Calculated properties

Cu3AuZn4 in P4/mmm / LDA / calculated band gap 0.00 eV
Sc5GaN6 in Pmmm / WC / calculated band gap 0.24 eV
Ga5As4Sb in Imm2, on the lattice of Al5As4Sb / r²SCAN / calculated band gap 0.45 eV
TlNa2PS4 in I-42m / GGA-PBEsol / calculated band gap 2.56 eV
Cu5InP in P4/mmm / HSE12+SOC / calculated band gap 0.00 eV
NbAg3Se4 in P-43m / optB88-vdW / calculated band gap 1.33 eV
CdGa2Se4 (cadmium selenogallate) in P-42m, on the lattice of ZnGa2Se4 / GW (G0W0@r2SCAN) / calculated band gap 2.49 eV [experiment: unstrained CdGa2Se4 (defect chalcopyrite, I-4): band gap = 2.43 eV (298 K)]
Hg4S3Te in P-4m2 / B1WC (remark: doubtful: the k-mesh, or the interpolation on it, may be too coarse) / calculated band gap 0.42 eV